DFT results

| crystal | space group | method | J_s [T] | spin polarization P at the Fermi energy [%] |
|---|---|---|---|---|
| hexagonal Ba3SnN (barium tin nitride) | P6_3/mmc, hexagonal | r2SCAN+rVV10 | 0.055 | -48 |